An ordered monolayer of the phosphonic acid C12H11O3P (R-PO(OH)2 → RPO3H* + ½ H2, R = biphenyl-4-yl) on bare (0001)-oriented cobalt surface (Γ = 3.17 molecules nm⁻², 1/cell) was studied in r2SCAN+rVV10 on rev-vdW-DF2 geometries (remark: not checked against measurements; uncertain by about 0.2 μB), where its spin moment of the ferromagnetic slab after coating minus that before equals 0.4 μB per molecule.

An ordered monolayer of the alkyne C12H5F17 (R-C≡CH → RCC* + ½ H2, R = 1H,1H,2H,2H-perfluorodecyl) on bare (111)-oriented nickel surface (Γ = 3.21 molecules nm⁻², 1/cell) was studied in r2SCAN+rVV10 on rev-vdW-DF2 geometries (remark: not checked against measurements; uncertain by about 0.2 μB), where its spin moment of the ferromagnetic slab after coating minus that before equals -1.4 μB per molecule.